First-principles data

* Ni2Au (Fd-3m): r2SCAN+rVV10 average DOS within approximately ±0.2 eV of the Fermi level 0.886 states/eV per atom
* cubic NiAlP (F-43m, No. 216): PBEsol cell volume per atom 13 Å³ per atom
* Hf2Ti3ZrN6 (P-3m1): PET-MAD-S 1.6 (machine-learned potential) cell volume per atom 11 Å³ per atom
* orthorhombic Na3Ba2CaP2Bi (Amm2, No. 38): r2SCAN calculated band gap 1.2 eV